Simulation summary

compound; system; method; remark; result
thermal ALD of RuAl on Al-terminated RuAl(100) from Ru(EtCp)2, then Al(CH3)3; doses: 10 Pa for 2 s then 100 Pa for 10 s, with 5 s purges; a mean-field microkinetic model on rev-vdW-DF2 (worse than guessing on published processes); "this model missed its lab check; depends on steps whose barriers are unknown; the model has no sink for the precursor's carbon, so any that stays limits growth; no growth of RuAl, with solid C favoured; that may be false, as this functional puts deposition too far uphill; not yet steady"; "net Al GPC at 200 °C 0.011 atoms/nm²; net Ru GPC at 200 °C 0.00 atoms/nm²; net Al GPC at 300 °C 0.038 atoms/nm²; net Ru GPC at 300 °C 0.00 atoms/nm²"
RhAl film grown by thermal ALD from sequential RhF6 and AlH(CH3)2 exposures, in that order, on Al/Rh-terminated RhAl(110); doses: 10 Pa for 2 s then 100 Pa for 10 s, with 5 s purges; a mean-field microkinetic model on r²SCAN+rVV10//rev-vdW-DF2 (worse than guessing on published processes); "this model missed its lab check; saturation is unsure, as dense layers rebuild the surface; self-limited growth, off the film's composition, with solid C favoured"; "net Al GPC at 100 °C 0.00 atoms/nm²; net Rh GPC at 100 °C 5.2 atoms/nm²"
thermal ALD of Al3Ti on Al-terminated Al3Ti(110) from Ti(N(CH3)2)4, then Al(CH3CH(CH2)CH3)3; doses: 10 Pa for 2 s then 100 Pa for 10 s, with 5 s purges; a mean-field microkinetic model on optB88-vdW//rev-vdW-DF2 (worse than guessing on published processes); "this model missed its lab check; the model has no sink for the precursor's carbon, so any that stays limits growth; saturation is unsure, as dense layers rebuild the surface; the cycles deposit an excess of the co-reactant's metal, with solid AlN favoured; the co-reactant alone keeps depositing its own metal"; "net Al GPC at 300 °C 9200 atoms/nm²; net Ti GPC at 300 °C 0.049 atoms/nm²; net Al GPC at 400 °C 45000 atoms/nm²; net Ti GPC at 400 °C 0.018 atoms/nm²"
thermal ALD of CoAl on Al/Co-terminated CoAl(110) from Co(iPr-amd)2, then AlCl3, then H2; doses: 10 Pa for 2 s then 100 Pa for 10 s then 100 Pa for 10 s, with 5 s purges, iPr-amd: N,N'-diisopropylacetamidinate; a mean-field microkinetic model on optB88-vdW//rev-vdW-DF2 (worse than guessing on published processes); "this model missed its lab check; the precursor already loosens a ligand as it lands; the model has no sink for the precursor's carbon, so any that stays limits growth; self-limited growth, off the film's composition, with solid AlN favoured; not yet steady"; "net Al GPC at 300 °C -0.021 atoms/nm²; net Co GPC at 300 °C 0.45 atoms/nm²"
thermal ALD of Al3Sc on Al/Sc-terminated Al3Sc(111) from Sc(N(CH3)2)3, then AlH(CH3)2; doses: 10 Pa for 2 s then 100 Pa for 10 s, with 5 s purges; a mean-field microkinetic model on optB88-vdW//rev-vdW-DF2 (worse than guessing on published processes); "this model missed its lab check; growth from the precursor alone may be false; the model has no sink for the precursor's carbon, so any that stays limits growth; saturation is unsure, as dense layers rebuild the surface; no growth of Al3Sc, with solid AlN favoured; that may be false, as this functional puts deposition too far uphill; the co-reactant alone keeps depositing its own metal; not yet steady"; "net Al GPC at 100 °C 0.63 atoms/nm²; net Sc GPC at 100 °C 0.00 atoms/nm²"
Ni(PF3)4/Al(N(CH3)2)3/H2 thermal ALD process for NiAl on Al/Ni-terminated NiAl(110); doses: 10 Pa for 2 s then 100 Pa for 10 s then 100 Pa for 10 s, with 5 s purges; a mean-field microkinetic model on r²SCAN+rVV10//rev-vdW-DF2 (worse than guessing on published processes); "this model missed its lab check; no growth of NiAl, with solid AlN favoured; that may be false, as this functional puts deposition too far uphill; not yet steady"; "net Al GPC at 200 °C 0.065 atoms/nm²; net Ni GPC at 200 °C 0.00 atoms/nm²"
thermal ALD of TiAl on Al-terminated γ-TiAl(110) from Ti(N(CH3)2)4, then Al(CH3)3; doses: 10 Pa for 2 s then 100 Pa for 10 s, with 5 s purges; a mean-field microkinetic model on r²SCAN+rVV10//rev-vdW-DF2 (worse than guessing on published processes); "this model missed its lab check; the model has no sink for the precursor's carbon, so any that stays limits growth; saturation is unsure, as dense layers rebuild the surface; the slab's lower magnetic state isn't used; the cycles deposit an excess of the co-reactant's metal, with solid AlN favoured; the co-reactant alone keeps depositing its own metal"; "net Al GPC at 400 °C 7.5 atoms/nm²; net Ti GPC at 400 °C 0.00 atoms/nm²"
IrAl film grown by thermal ALD from sequential IrCl(CO)3 and AlH(CH3)2 exposures, in that order, on Al/Ir-terminated IrAl(110); doses: 10 Pa for 2 s then 100 Pa for 10 s, with 5 s purges; a mean-field microkinetic model on r²SCAN+rVV10//rev-vdW-DF2 (worse than guessing on published processes); "this model missed its lab check; growth from the precursor alone may be false; the model has no sink for the precursor's carbon, so any that stays limits growth; saturation is unsure, as dense layers rebuild the surface; self-limited growth, off the film's composition, with solid C favoured"; "net Al GPC at 200 °C 1.0 atoms/nm²; net Ir GPC at 200 °C 26 atoms/nm²; net Al GPC at 300 °C 0.46 atoms/nm²; net Ir GPC at 300 °C 25 atoms/nm²"